Computed values

With r2SCAN+rVV10, we obtain for the etch step (*O)SiF3 + CH2F2(g) → *OCH2F + SiF4(g) (CH2F2 breaking the last Si-O back bond; once the site has reacted with 2 HF) on α-cristobalite SiO₂ cut along the (101) plane and hydroxylated to 4.9 Q³ Si–OH groups per nm² (cell area 1.63 nm²) a Si-F distance at the transition state (a bond that the reaction forms) of 1.67 Å, a O-C distance at the transition state (a bond that the reaction forms) of 2.35 Å, a F-C distance at the transition state (a bond that the reaction breaks) of 2.43 Å, a Si-O distance at the transition state (a bond that the reaction breaks) of 1.85 Å and a lower bound on the transition state's imaginary frequency of 209 cm-1.
Calculations on the etch step (*Si)2(*SiCl)Si• + IF5(g) → (*Si)2(*SiCl)SiF + IF4(g) (the dangling bond taking F from IF5) on Si(100)-(2×1), with one Cl on each dimer atom (1.18 nm² cell) with r2SCAN+rVV10 yield a Si-F distance at the transition state (a bond that the reaction forms) of 2.38 Å, a F-I distance at the transition state (a bond that the reaction breaks) of 1.95 Å and a lower bound on the transition state's imaginary frequency of 281 cm-1.